Calculations on YPdZn in P-62m, hexagonal (r2SCAN-optimized geometry) with PBEsol + Boltzmann transport with a constant mean free path (remark: the same calculation in r2SCAN missed its lab check; a component's sign depends on the scattering that is assumed; so anisotropic that a polycrystal's value can lie far from the mean) yield a low-field ordinary Hall constant at 295 K for a field applied along the a direction (positive if hole-like) of -2.19 ×10⁻¹⁰ m³/C, an initial slope dρ_H/dB of the ordinary Hall resistivity at 295 K for B ∥ c (negative if electron-like) of 1.04 ×10⁻¹⁰ m³/C and an ordinary ⟨R$_H$⟩ (295 K, B → 0, orientation average) of -1.12 ×10⁻¹⁰ m³/C.